Simulation summary

non-crystalline InGaZnO4, O atom (bonded to 3 In; 3.04 Å from the defect) at an O vacancy holding one H (charge +1; as H on metal; the missing O was bonded to 2 In and 1 Ga; nearest metals Ga at 1.9 Å, In at 2.1 Å, In at 2.7 Å, In at 3.5 Å and In at 3.6 Å) by HSE06 on r²SCAN geometries (remark: such values missed their lab check; a learned potential made the glass) -> ¹⁷O quadrupolar coupling constant C_Q 5.96 MHz